Computed values

formula & case & method & remark & integrated IR absorption intensity per cell, polarised along the surface normal [km/mol] \\
\hline
alpha-cristobalite SiO$_{2}$ (101) surface carrying 4.9 × 10¹⁴ single silanols/cm² & band of the Si-O stretch of O bonded to Hf and Si (mixed with the Hf-O stretch of O bonded to Hf and Si; one mode per cell) at the reacting site after the step Hf-O-H* + ZnEt2 → Hf-O-ZnEt* + C2H6 (earlier: HfCl4 binds at O-H and loses Cl as HCl, then H2O replaces the grafted group's Cl with OH, releasing HCl (three times)), 1.6 nm² cell & r2SCAN+rVV10 & not checked against measurements; the product may have lower forms & 330 \\